crystal & space group & method & remark & E$_{form}$ [eV atom⁻¹] \\
\hline
BaRh2Ga3 & P6/mmm & DFT (LDA) & doubtful: it includes the strain energy of another functional's geometry & -0.53 \\